Computed values

When PbGa4O8 in C2/m is calculated with r2SCAN+rVV10, the density is 6.64 g/cm³, the energy above competing phases is 35 meV/atom and the cohesive energy is 4.78 eV/atom. When Ti3Si in P42/n is calculated with r2SCAN meta-GGA, the density is 4.35 g/cm³, the energy above competing phases is 8 meV/atom, the cohesive energy is 5.21 eV/atom and the states at Fermi level is 0.69 per eV per atom. We ran r2SCAN meta-GGA on ScNbBC in Cmcm and found that its density is 5.43 g/cm³, its energy above competing phases is 121 meV/atom, its cohesive energy is 6.76 eV/atom and its states at Fermi level is 0.57 per eV per atom. We ran r2SCAN meta-GGA on TiV4WB2 in Amm2 and found that its density is 7.94 g/cm³, its energy above competing phases is 94 meV/atom, its cohesive energy is 5.90 eV/atom and its states at Fermi level is 0.89 per eV per atom. Measurements on MgSiN2 (Pna21) find a density of 3140 kg/m³ (ceramic, 300 K). When orthorhombic MgSiN2 in Pna21 is calculated with r2SCAN meta-GGA, the density is 3.16 g/cm³, the energy above competing phases is -216 meV/atom and the cohesive energy is 5.36 eV/atom. When YGa2 in I41/amd is calculated with r2SCAN meta-GGA, the density is 6.06 g/cm³, the energy above competing phases is 14 meV/atom, the cohesive energy is 4.03 eV/atom and the states at Fermi level is 0.43 per eV per atom. When Hf3Zr3BeGe2 in P-62m is calculated with r2SCAN meta-GGA, the density is 9.21 g/cm³, the energy above competing phases is 3 meV/atom, the cohesive energy is 5.86 eV/atom and the states at Fermi level is 1.08 per eV per atom. We ran r2SCAN meta-GGA on Ti5B6 in Cmmm and found that its density is 4.59 g/cm³, its energy above competing phases is 3 meV/atom, its cohesive energy is 6.46 eV/atom and its states at Fermi level is 0.36 per eV per atom.